NiSi2 (Fm-3m), -1% biaxial strain in the (001) plane by MACE-MPA-0 (machine-learned potential) (remark: without LO-TO splitting) -> highest-frequency Γ mode without LO–TO splitting 279 1/cm